| compound | symmetry | system | observed | theory | theoretical band gap [eV] |
|---|---|---|---|---|---|
| Zn₂SeTe | Pmc2₁ | Pm chemical order, 67% hetero-pairs | ZnSe0.5Te0.5 (alloy, F-43m): band gap 2.12 eV | HSE06@PBE | 2.02 |
| YScAl₂N₄ | R3̄m | - | - | r2SCAN | 0.68 |